DFT results

| compound | symmetry | theory | formation energy [eV per atom] |
|---|---|---|---|
| HfO8Si2Zr | I-4m2 | r²SCAN | -3.44 |